## encounter complex for gas-phase conversion of Al(CH$_3$)$_2$Cl and SnCl$_4$ into Al(CH$_3$)Cl$_2$ and Sn(CH$_3$)Cl$_3$ by ligand exchange, 2S+1 = 1
ωB97X-D3(BJ) results
Sn-C internuclear distance for the bond formed in going from reactants to products: 4.33 Å
Sn-C Mayer bond order (bond formed by the reaction): 0.00